Simulation summary

amorphous InGaZnO4 (cooled at 3 K/ps), Zn atom (bonded to 4 O; 2.68 Å from the defect) at an O vacancy holding one H (charge -1; as H on metal; the missing O was bonded to 3 In; nearest metals In at 1.6 Å, In at 2.1 Å, In at 2.2 Å, Ga at 2.9 Å and Ga at 3.5 Å)
functional: LAK on r2SCAN geometries
remark: such values missed their lab check; a learned potential made the glass; metals trap two of the electrons, and in HSE06 such forms are almost never as stable as charge +1
quadrupole coupling C_Q of ⁶⁷Zn: -18.2 MHz